Calculated properties

| compound | space group | functional | remark | NH₃ dissociation final-state energy E_FS (adjacent fragments, ML potential energies and geometries) [eV] |
|---|---|---|---|---|
| tetragonal La₂BiN(100) | #129 | PET-MAD, on structures that it relaxed and DFT didn't | on (100), N next to La, H to N | -1.88 |